Simulation summary

We ran BEEF-vdW, on RPBE's structures on BaRhBi (100) in C2/m, no. 12 and found that its BEEF-vdW carbon adsorption energy E_ads is 2.56 eV, its E_ads of CH3 (BEEF-vdW) is 1.10 eV and its ΔE_C* − ΔE_CH3* (BEEF-vdW) is 1.45 eV.

We ran BEEF-vdW, on RPBE's structures on ScPd6Cu (111) in Fm-3m, no. 225 and found that its BEEF-vdW carbon adsorption energy E_ads is 2.27 eV, its E_ads of CH3 (BEEF-vdW) is 0.76 eV and its ΔE_C* − ΔE_CH3* (BEEF-vdW) is 1.51 eV.

We ran BEEF-vdW, on RPBE's structures on LiPd6Pb (0001) in P6_3/mmc, no. 194 and found that its BEEF-vdW carbon adsorption energy E_ads is 1.80 eV, its E_ads of CH3 (BEEF-vdW) is 0.69 eV and its ΔE_C* − ΔE_CH3* (BEEF-vdW) is 1.11 eV.

When TmRhZn (210) in Pnma, no. 62 is calculated with BEEF-vdW, on RPBE's structures, the BEEF-vdW carbon adsorption energy E_ads is 3.18 eV, the E_ads of CH3 (BEEF-vdW) is 0.53 eV and the ΔE_C* − ΔE_CH3* (BEEF-vdW) is 2.66 eV.

We ran BEEF-vdW, on RPBE's structures on Sr3Ni6Sb4As2 (011) in Immm, no. 71 and found that its BEEF-vdW carbon adsorption energy E_ads is 2.45 eV, its E_ads of CH3 (BEEF-vdW) is 0.94 eV and its ΔE_C* − ΔE_CH3* (BEEF-vdW) is 1.51 eV.

When CaNiSi (101) in Pnma, no. 62 (slab: large) is calculated with BEEF-vdW, on RPBE's structures, the BEEF-vdW carbon adsorption energy E_ads is 2.33 eV, the BEEF-vdW oxygen adsorption energy E_ads is -1.97 eV and the BEEF-vdW adsorption energy of C relative to that of O is 4.30 eV.

When DyPt4In4 (0001) in P6_3/mmc, no. 194 (slab: large) is calculated with BEEF-vdW, on RPBE's structures, the BEEF-vdW carbon adsorption energy E_ads is 3.986 eV, the E_ads of CH3 (BEEF-vdW) is 0.65 eV and the ΔE_C* − ΔE_CH3* (BEEF-vdW) is 3.33 eV.